DFT results

## an N vacancy with added O near the interface of SiO2 on the polar faces of GaN, 1.3 Å into the GaN from interface 1, the Ga face, (0001), of GaN against SiO2
HSE06 hybrid DFT results
remark: one site in one model; the defect moves or rebonds away from this site; not checked against measurements
binding energy (positive if bound) relative to a free O atom (charge +1 before and after): 6.96 eV